{"compound": "Cs2NbSeCl5", "space_group": "I4mm", "system": "Br substituting for Se, 1 in 4", "method": "DFT-LDA", "net spin moment of the cell [μB]": 0.991, "largest spin moment on one atom [μB]": 0.591}